Computed values

According to HSE06 (partly with r²SCAN force constants) + T-matrix, a Sb atom occupying a B lattice site (Sb(B)) in cubic boron nitride (neutral charge state) (remark: not checked against measurements; from a small supercell, whose images affect the defect strongly) has a lowest resonant phonon-scattering frequency (sharp or broad, from the scattering phase shifts) of 5.5 THz.